Computed values

ScHf2Zr3N6 [C2/m], (010) surface, 14.4 Å film by r2SCAN+SOC => density of states within about 0.2 eV of the Fermi energy 0.378 states/eV per atom
Cu2SnSeTe2 [Cmc2_1] by PBEsol+D3 => atomic volume 25.4 Å^3/atom
YbPtGe(010) surface [Pnma], film thickness 4.4 Å by r2SCAN+D3(BJ)-ATM => E_vac − EF 3.41 eV
V2CoPd(110) surface [P4/mmm], film thickness 3.7 Å by HSE06 => density of states within about 0.2 eV of the Fermi energy 0.823 states/eV per atom
TiPt2Cu [P4/mmm], Mn_Cu, substituted fraction x = 1/8 by r2SCAN => unit cell dimension a 3.250 Å, cell parameter along the c axis 5.527 Å, average distance from the dopant site to its 10 nearest neighbors 2.719 Å, relative variation of the volume per atom 0.767 %
hafnium ditelluride [P-3m1], biaxially strained by -2.4% in the (0001) plane by LDA (VWN) => density of states within about 0.4 eV of the Fermi energy 0.328 states/eV per atom
B8 barium oxide, Ca_Ba, substituted fraction x = 1/18 by r2SCAN => theoretical largest spacing between adjacent energy levels near the Fermi level 2.920 eV, theoretical energy gap between occupied and unoccupied states 2.920 eV; vs measured: undoped BaO (Fm-3m): band gap = 4.2 eV (single crystal)
V2MoSe6 [C2/m], freestanding sheet, 1 monolayer by r2SCAN+D3(BJ) => energy of cleavage 0.47 J/m^2
ZrPt3S3Se5 [Pm], Cl substituting for S (next to 2 Pt and 1 Zr), 1 in 6 by HSE06+D3(BJ) => theoretical energy gap between occupied and unoccupied states 0.000 eV, theoretical largest spacing between adjacent energy levels near the Fermi level 0.226 eV
ScHfMo4 [F-43m], W_Mo, substituted fraction x = 1/16 by PBEsol => density of states within about 0.4 eV of the Fermi energy 0.799 states/eV per atom
ordered Zn0.125Hg0.875Se0.25Te0.5S0.25 [P1] by PBEsol => energy of mixing ΔE_mix (reference states: Zn4SeTe2S and Hg4SeTe2S, both in space group Cm) 5.770 meV per atom
Ru5PdGa6 [Immm] by PET-OMat-S (machine-learned potential) => E_f -0.34 eV/atom